When AgCrHfS$_{4}$ [Imma] is calculated with r2SCAN, the compression modulus is 81 GPa. When TiNb$_{4}$Mo$_{3}$ [Pmmm] is calculated with r2SCAN, the compression modulus is 200 GPa. When InSbSe [Pnma] is calculated with r²SCAN+rVV10, averaged at 300 K, over all directions, the direction-averaged hole mass is 0.59 m_0. We ran HSE06 on Va$_{\mathrm{O}}$ (q = 0) in Pb$_{2}$MgTeO$_{6}$ [Fm$\bar{3}$m] (O-rich growth conditions) and found that its formation energy E$_{f}$ is 2.34 eV. When a MgV$_{47}$N$_{24}$(111) slab [Cm] is calculated with PBEsol, the E$_{surf}$ is 2.98 J/m². When a L12 YPt$_{3}$(111) slab [Pm$\bar{3}$m] is calculated with BEEF-vdW, on RPBE's structures, the CO adsorption energy (BEEF-vdW) is -1.62 eV. We ran r2SCAN on Va$_{\mathrm{N}}$ (q = 0) in BaSiN$_{2}$ [Cmce] (N-rich growth conditions) and found that its formation energy E$_{f}$ is 4.57 eV. When Va$_{\mathrm{Ni}}$ (q = 0) in NiAsO$_{3}$ [P1] (Ni-rich growth conditions) is calculated with r²SCAN+U, the formation energy E$_{f}$ is 4.69 eV.